{"formula": "wurtzite cadmium selenide", "sg": "#186", "xc": "PBEsol", "theoretical min. direct gap [eV]": 0.539, "experiment": "band gap = 1.7 eV (300 K)"}